Computed values

At the TASK level, the H interstitial near the SiO2/Si(001) interface (model 2) (1.3 Å into the Si from interface 1, bonded to 2 Si at charge +1, bonded to 1 Si at charge -1) (remark: one site in one model; shallow levels aren't counted) shows an equilibrium trap charge state with E_F at E_v of Si of 1 e and a charge state of lowest formation energy at the Si conduction band minimum of -1 e.